Crystal, Space group, System, Theory, Remark, Result
MgCd2ZnSe4, P3m1, "P on the Se site (next to 3 Mg and 1 Zn), 1 in 16", r²SCAN+D3(BJ), "doubtful: the moment doesn't fit the electron count, so bands are partly filled on this k-mesh", net spin moment of the cell 0.800 μB; largest spin moment on one atom 0.227 μB
HfCu2Al(10-10) slab, P63/mmc, 10.8 Å film, r2SCAN meta-GGA, -, work function 3.9 eV